{"compound": "InAlP2", "space_group": "P-4m2", "system": "N on P's site", "method": "hybrid DFT (HSE06)", "closest nitrogen–aluminum distance, charge state 0 [Å]": 1.96, "off-center displacement of N (charge state 0) [Å]": 0.06, "closest nitrogen–aluminum distance, charge state -1 [Å]": 1.93, "off-center displacement of N (charge state -1) [Å]": 0.16}